{"formula": "IrFe6Hf", "sg": "P4/mmm, No. 123", "xc": "DFT-r2SCAN", "formation energy [eV per atom]": -0.1}
{"formula": "Pb5S3Se2", "sg": "Immm, No. 71", "xc": "DFT-HSE06", "remark": "doubtful: it includes the strain energy of another functional's geometry", "formation energy [eV per atom]": -0.6}
{"formula": "Bi3La5", "sg": "P6_3/mcm, No. 193", "xc": "SevenNet-0 (machine-learned potential)", "formation energy [eV per atom]": -0.8}
{"formula": "potassium aluminate", "sg": "P6_3/mmc, No. 194", "xc": "RPA@r2SCAN", "formation energy [eV per atom]": -2.7, "measured": "KAlO2 (Pbca): formation enthalpy -1141 kJ/mol (298 K)"}
{"formula": "ZnCoIrTa", "sg": "F-43m, No. 216", "xc": "DFT-HSE06", "remark": "doubtful: it includes the strain energy of another functional's geometry", "formation energy [eV per atom]": -0.6}
{"formula": "SnBiPS6", "sg": "R3, No. 146", "xc": "MACE-MPA-0 (machine-learned potential)", "formation energy [eV per atom]": -0.1}
{"formula": "Au3PSe4", "sg": "I-42m, No. 121", "xc": "DFT (LDA)", "formation energy [eV per atom]": 0.1}
{"formula": "FeRuCaGe2", "sg": "I-4m2, No. 119", "xc": "DFT-r2SCAN", "remark": "doubtful", "formation energy [eV per atom]": -0.4}
{"formula": "Ni2PtCo", "sg": "I-4m2, No. 119", "xc": "DFT-PBEsol", "formation energy [eV per atom]": -0.1}
{"formula": "Pb3Cd2Se5", "sg": "R-3m", "xc": "MACE-MPA-0 (machine-learned potential)", "formation energy [eV per atom]": -0.5}
{"formula": "LuZnSn2", "sg": "P4/nmm", "xc": "WC", "formation energy [eV per atom]": -0.4}
{"formula": "Ga2BAs2Sb", "sg": "P3m1", "xc": "DFT-PBEsol", "formation energy [eV per atom]": 0.1}
{"formula": "GaInCu2Pt4", "sg": "I4/mmm, No. 139", "xc": "rev-vdW-DF2", "formation energy [eV per atom]": -0.4}
{"formula": "Al2PtCo3Ir2", "sg": "Pmmm, No. 47", "xc": "DFT-PBEsol", "formation energy [eV per atom]": -0.3}
{"formula": "NpPSe", "sg": "P4/nmm, No. 129", "xc": "DFT-r2SCAN", "formation energy [eV per atom]": -1.4}
{"formula": "SnCo3Mn2", "sg": "P-3m1, No. 164", "xc": "DFT-HSE06", "remark": "doubtful: it includes the strain energy of another functional's geometry", "formation energy [eV per atom]": -0.1}
{"formula": "Ga6RuBa", "sg": "P4/mmm, No. 123", "xc": "DFT (LDA)", "remark": "doubtful: it includes the strain energy of another functional's geometry", "formation energy [eV per atom]": -0.3}
{"formula": "Re4Fe2PtNi3", "sg": "P4mm", "xc": "vdW-DF-cx", "remark": "doubtful: it includes the strain energy of another functional's geometry", "formation energy [eV per atom]": 0.1}
{"formula": "ZnHg2PbTe4", "sg": "R3m, No. 160", "xc": "SOGGA", "formation energy [eV per atom]": -0.1}
{"formula": "ZnMg2CdTe4", "sg": "Pmm2, No. 25", "xc": "DFT-HSE06", "formation energy [eV per atom]": -0.8}
{"formula": "TiCoAl2", "sg": "P4/mmm", "xc": "DFT (LDA)", "remark": "doubtful: it includes the strain energy of another functional's geometry", "formation energy [eV per atom]": -0.5}
{"formula": "Ti2Fe2Rh2AlGa", "sg": "P-4m2", "xc": "DFT (LDA)", "remark": "doubtful: it includes the strain energy of another functional's geometry", "formation energy [eV per atom]": -0.8}
{"formula": "Ni3Co3NbTa", "sg": "Amm2, No. 38", "xc": "DFT-PBEsol", "formation energy [eV per atom]": -0.3}
{"formula": "Nb4Ta3Mo2", "sg": "P-3m1", "xc": "MACE-MPA-0 (machine-learned potential)", "formation energy [eV per atom]": 0.0}
{"formula": "Cu3NiPd", "sg": "C2/c, No. 15", "xc": "MACE-MPA-0 (machine-learned potential)", "formation energy [eV per atom]": 0.0}
{"formula": "Al2GaSb3", "sg": "P3m1, No. 156", "xc": "DFT-HSE06", "formation energy [eV per atom]": -0.3}
{"formula": "Rh3IrMo12", "sg": "Fm-3, No. 202", "xc": "SevenNet-0 (machine-learned potential)", "formation energy [eV per atom]": -0.2}
{"formula": "In2Bi2Sb2Te9", "sg": "C2/m, No. 12", "xc": "HSE06+D3(BJ)", "remark": "doubtful: it includes the strain energy of another functional's geometry", "formation energy [eV per atom]": -0.2}
{"formula": "Sn3ZrSe8", "sg": "Cm, No. 8", "xc": "rev-vdW-DF2", "formation energy [eV per atom]": -0.6}
{"formula": "GaAuZr", "sg": "P-6m2, No. 187", "xc": "DFT (LDA)", "formation energy [eV per atom]": -0.7}
{"formula": "Pt2Li", "sg": "Fd-3m, No. 227", "xc": "DFT-PBEsol", "formation energy [eV per atom]": -0.4}
{"formula": "AlGaIn2As4", "sg": "I-42m, No. 121", "xc": "DFT-r2SCAN", "formation energy [eV per atom]": -0.5}